DFT results

Calculations on Rb2SeO2F4 (I4/mmm) with DFT (r2SCAN) (remark: doubtful) yield a hole effective mass (harmonic mean over directions) of 6.176 m0. Calculations on Ca2ZnO2I2 (C2/m) with DFT-PBEsol yield a hole effective mass (harmonic mean over directions) of 0.648 m0. With DFT-PBEsol, we obtain for ordered Cd0.25Hg0.375Zn0.375S (P3m1) (remark: doubtful: the gap is so narrow that the bands may be inverted) a hole effective mass (harmonic mean over directions) of 0.204 m0. Calculations on Be2Zn2SeS3 (C2) with DFT (r2SCAN) yield a hole effective mass (harmonic mean over directions) of 0.437 m0. With DFT (r2SCAN), we obtain for NaInH4 (Cmcm) a hole effective mass (harmonic mean over directions) of 1.007 m0. With optPBE-vdW, we obtain for Ba3Sr3Se2Te4 (C2) a hole effective mass (harmonic mean over directions) of 0.418 m0 and an E_mix (ref. Sr3SeTe2 and Ba3SeTe2, both Immm) of 12.30 meV per atom. Calculations on Cs3Rb2LiSb2 (R-3m) with DFT-PBEsol yield a hole effective mass (harmonic mean over directions) of 1.218 m0, an arithmetic mean of the Voigt and Reuss shear moduli of 5.83 GPa, a Young's modulus (Voigt–Reuss–Hill average) of 15.06 GPa, an elastic tensor component C11 of 25.46 GPa and an elastic tensor component C12 of 9.44 GPa. With DFT (r2SCAN), we obtain for Pb6SnS7 (R-3m) (remark: doubtful) a hole effective mass (harmonic mean over directions) of 0.136 m0. Calculations on BaCa2Sb2 (P-3m1) with DFT-PBEsol yield a hole effective mass (harmonic mean over directions) of 0.486 m0, an arithmetic mean of the Voigt and Reuss shear moduli of 17.67 GPa, a Young's modulus (Voigt–Reuss–Hill average) of 44.82 GPa, an elastic tensor component C11 of 56.09 GPa and an elastic tensor component C12 of 25.67 GPa. With DFT (r2SCAN), we obtain for Rb4CdP2 (R-3m) a hole effective mass (harmonic mean over directions) of 2.174 m0. Calculations on Mg3GeC2N6 (C2/m) with DFT-PBEsol yield a hole effective mass (harmonic mean over directions) of 1.068 m0, an arithmetic mean of the Voigt and Reuss shear moduli of 24.06 GPa, a Young's modulus (Voigt–Reuss–Hill average) of 65.79 GPa, a maximum phonon frequency at Γ (simulation cell) of 2066 1/cm, a ν_VRH of 0.367 and a longitudinal wave velocity of the polycrystalline aggregate of 6.169 km s⁻¹. Calculations on Na2ThBr6 (P-31m) with optB88-vdW yield a hole effective mass (harmonic mean over directions) of 1.214 m0. With LAK, we obtain for Cs4BeAs2 (R-3m) a hole effective mass (harmonic mean over directions) of 1.279 m0. Calculations on ZrMo2Se8 (P-3m1) with r2SCAN+D3(BJ) yield a hole effective mass (harmonic mean over directions) of 0.504 m0. With vdW-DF2, we obtain for Mg3PI3 (Pm) (remark: doubtful) a hole effective mass (harmonic mean over directions) of 0.663 m0. With DFT-PBEsol, we obtain for ordered FrKBr0.5Cl1.5 (Pm) (remark: doubtful) a hole effective mass (harmonic mean over directions) of 2.015 m0. Calculations on GeHfO4 (P2_1/c) with WC yield a hole effective mass (harmonic mean over directions) of 1.834 m0. With r2SCAN+D3(BJ)-ATM, we obtain for Ca2LaNbO6 (I4/m) (remark: doubtful) a hole effective mass (harmonic mean over directions) of 1.586 m0. Calculations on ordered Rb0.5Na0.25K0.25H (Cmmm) with BEEF-vdW (remark: doubtful) yield a hole effective mass (harmonic mean over directions) of 2.230 m0. Calculations on CaSn2Pb2S5 (Imm2) with r2SCAN+rVV10 yield a hole effective mass (harmonic mean over directions) of 0.210 m0. Calculations on Cu2HgSnS2Se2 (Fmm2) with hybrid DFT (HSE06) yield a hole effective mass (harmonic mean over directions) of 1.339 m0. With TASK, we obtain for ordered ZnSe0.125Te0.875 (P3m1) a hole effective mass (harmonic mean over directions) of 0.344 m0. Calculations on TaNbO2I6 (Cm) with r2SCAN+D3(BJ) (remark: doubtful) yield a hole effective mass (harmonic mean over directions) of 0.851 m0. With DFT-PBEsol, we obtain for ordered MgSe0.75Te0.25 (Cm) (remark: doubtful) a hole effective mass (harmonic mean over directions) of 0.566 m0.